Computed values

Formula & Symmetry & Method & Remark & Result & measured \\
\hline
LaMgPd2Al & P4/nmm & DFT (r2SCAN) & - & imaginary part of the interband dielectric function at 3 eV 6.8; imaginary part of the interband dielectric function at 5 eV 4.8 & - \\
Sr3GeO5 & P-43m & DFT (r2SCAN) & - & bulk/shear modulus ratio 2.64; longitudinal acoustic velocity 5.42 km/s; transverse elastic wave velocity vt 2.72 km/s; Debye sound velocity vD 3.05 km/s; θD 356 K; minimal lattice thermal conductivity (k_min) 0.93 W/(m K) & - \\
K2TiF6 (dipotassium hexafluorotitanate) & P63mc & DFT (r2SCAN) & - & E_above_hull 11 meV atom⁻¹; cohesive energy Ec 4.82 eV per atom; ρ_calc 2.98 g/cc & K2TiF6 (trigonal, P-3m1): density 3.012 g/cm³ (288 K) \\
BaHBr (barium hydride bromide) & P4/nmm & r²SCAN+rVV10 & - & average partial charge on barium by Bader partitioning 1.49 e; average partial charge on hydrogen by Bader partitioning -0.70 e; average partial charge on bromine by Bader partitioning -0.79 e & - \\
W2MoTe6 & P3m1 & r²SCAN+rVV10 shifted to the HSE06 gap & - & theoretical energy difference ΔE (absorption onset minus band gap) 0.16 eV; direct absorption onset at α = 10 μm⁻¹ 1.58 eV; direct-transition absorption coefficient α(589 nm) 26 per μm; limiting efficiency of a 0.5-micrometre-thick solar cell based on the direct absorption spectrum 29.2 % & - \\
La4SnBiO & Cmcm & r²SCAN+rVV10 & - & NN La–O separation 2.37 Å; NN La–Sn separation 3.30 Å; NN La–Bi separation 3.40 Å & - \\
CaMg14CrO16 & Pmmm & r²SCAN+U shifted to the HSE06 gap & - & long-wavelength limit of the optical refractive index n∞ 1.74; optical dielectric constant 3.02; index of refraction at 589 nm 1.77; Δn(λ → ∞) 0.048; Δn at 589 nm 0.085; direct absorption onset at α = 1 μm⁻¹ 3.00 eV & - \\
Y6Ge2AsTe3 & C2/m & r²SCAN+rVV10 & - & Y 4d projected DOS at the Fermi level (states/eV per Y atom) 0.32; Ge 4s projected DOS at the Fermi level (states/eV per Ge atom) 0.001; Ge 4p projected DOS at the Fermi level (states/eV per Ge atom) 0.071; As 4s projected DOS at the Fermi level (states/eV per As atom) 0.001; As 4p projected DOS at the Fermi level (states/eV per As atom) 0.040; Te 5s projected DOS at the Fermi level (states/eV per Te atom) 0.001 & - \\
SrAg3F6 & Cmmm & DFT (r2SCAN) & elastically unstable & elastic stiffness constant C44 12.0 GPa; elastic stiffness constant C55 -6.5 GPa; elastic stiffness constant C66 12.2 GPa & - \\
CaMg4Sn2 & P42/mnm & DFT (r2SCAN) & - & unscreened Drude ħω_p 2.86 eV; minimum unscreened plasma energy over polarizations 2.57 eV; position of the lowest plasmon resonance 12.00 eV; percentage of solar radiation absorbed by an opaque slab 42 %; daylight transmission at 10 nm thickness 16 %; spectral width of the hyperbolic regime 0.00 eV & - \\
AcAgHg2F8 & I-4m2 & DFT (r2SCAN) & - & conduction-band density-of-states effective mass 0.48 m0; effective density of states in the conduction band at 300 K 8.4e+18 cm⁻³; energy distance from the lowest conduction band to the next 2.76 eV; hole mass 37 m0; hole density-of-states effective mass 20 m0; valence-band effective DOS at 300 K 2.2e+21 cm⁻³ & - \\
Ba2Ti2O5 & P4/mmm & r²SCAN+U & - & ρλ figure of merit along the worst transport axis 488 ×10⁻¹⁶ Ω m² & - \\
ScMgIn6 & P4/mmm & DFT (r2SCAN) & - & zz component of the Sc electric-field-gradient tensor in its principal axis system 0.28 ×10²¹ V/m²; EFG asymmetry parameter η at the Sc site 0.00; magnitude of CQ(Sc) 1.49 MHz; frequency of the uppermost Sc NQR line 0.319 MHz; zz component of the Mg electric-field-gradient tensor in its principal axis system -0.38 ×10²¹ V/m²; EFG asymmetry parameter η at the Mg site 0.00 & - \\
C10H2Ag4O8 & P21/c & r²SCAN+rVV10 & - & number of electrons in occupied 4d states per Ag atom 9.9; occupied Ag 4d band centre relative to the VBM -2.11 eV; number of electrons in occupied 1s states per H atom 0.7; occupied H 1s band centre relative to the VBM -6.39 eV; number of electrons in occupied 2p states per C atom 2.3; occupied C 2p band centre relative to the VBM -5.68 eV & - \\
CoInGa2 & Cmcm & DFT (r2SCAN) & - & CIELAB lightness 80; CIE 1976 a* coordinate 0.00; colour coordinate b* -1; CIELAB chroma 1 & - \\
Zr4CP2N & P-3m1 & DFT (r2SCAN) & - & imaginary part of the interband dielectric function at 3 eV 12; imaginary part of the interband dielectric function at 5 eV 8.8 & - \\
HfZr4N6 & Cmcm & DFT (r2SCAN) & - & formation enthalpy -1.8 eV per atom & - \\
Zn2CoO4 & P4122 & r²SCAN+U & - & bulk modulus K 185 GPa & - \\
SrPd5Ge3 & Cmcm & DFT (r2SCAN) & - & imaginary part of the interband dielectric function at 3 eV 9.9; imaginary part of the interband dielectric function at 5 eV 5.6 & - \\
CuHgSCl & Pbam & r²SCAN+rVV10 & - & splitting of the top two valence bands 0.00 eV & - \\
K2TlI3 & Immm & r²SCAN+rVV10 & - & zz component of the K electric-field-gradient tensor in its principal axis system 0.029 ×10²¹ V/m²; EFG asymmetry parameter η at the K site 0.57; magnitude of CQ(K) 0.042 MHz; frequency of the uppermost K NQR line 0.022 MHz; zz component of the Tl electric-field-gradient tensor in its principal axis system -1.23 ×10²¹ V/m²; EFG asymmetry parameter η at the Tl site 0.14 & - \\
Ca2Fe2Ge2N & C2/m & DFT (r2SCAN) & - & theoretical electronic band gap 0.0 eV & - \\
HfTiAsP & P-3m1 & DFT (r2SCAN) & - & shear modulus G 87.5 GPa; E-modulus 217 GPa; Poisson ratio 0.24; ρ_calc 7.88 g/cc; bulk modulus −V(∂P/∂V) 138 GPa; universal elastic anisotropy index 0.58 & - \\
MgH2P2O6·4H2O & P-1 & r²SCAN+rVV10 & - & bulk modulus K 41 GPa & - \\